{"formula": "OH-covered monoclinic HfO₂(1̄11) (2.3 terminal OH nm⁻², 2.3 bridging OH nm⁻²)", "case": "band of the rock of CH3 bonded to Al and Hf (mixed with the rock of CH3 bonded to Al; 2 modes per cell) at the reacting site after the step O-H* + AlMe3 → O-AlMe2* + CH4, cell covering 1.3 square nanometres", "xc": "r2SCAN+rVV10", "remark": "the product may have lower forms", "contribution of the assigned motion to the band [%]": 53}